At the r2SCAN+rVV10 level, reconstructed clean C54-TiSi2(001) after adsorption of 5.1 O per nm² (1.57 nm² cell) (remark: a rebuilt layer, which a real surface needn't reach; from a provisional projection) shows a mean O-Si ICOHP for added O bonded to 1 Si and 1 Ti of -9.53 eV, an avg. O–Si ICOBI, added O coordinated by 1 Si and 1 Ti atoms of 0.83, an average ICOHP per O–Ti bond, added O bound to 1 Si and 1 Ti of -5.01 eV and a ⟨ICOBI⟩_O–Ti bond order for added O with 1 Si and 1 Ti neighbours of 0.80.